First-principles data

| Crystal | Space group | Theory | N(EF) [per eV per atom] |
|---|---|---|---|
| SnAu5Mg4 | P4/mmm, no. 123 | r²SCAN | 0.27 |
| Pd2FeLa6 | P21/c, no. 14 | r²SCAN | 0.98 |